DFT results

When Cd2Al (Cmmm) is calculated with r2SCAN, the volume is 20.2 Å³ per atom.

When ordered PbS0.4Se0.4Te0.2 (R3m) is calculated with AM05, the volume is 28.4 Å³ per atom.

We ran HSE06 on ordered Cd0.75Hg0.25S (P-43m) and found that its volume is 25.6 Å³ per atom.

We ran r2SCAN on ZnMoN2 (P6_3/mmc) and found that its volume is 9.8 Å³ per atom.